1. clean (2×2)-reconstructed InP(111)A surface, reaction PH2C(CH3)3(g) → PHC(CH3)3* + H* (dissociative adsorption; PHC(CH3)3 goes to the In atom and H to the P atom) at two bonded surface atoms (bare In and bare P), surface cell area 1.80 nm²: r2SCAN+rVV10 product-state bond length of the newly formed P–In bond 2.54 Å, product-state bond length of the newly formed H–P bond 1.42 Å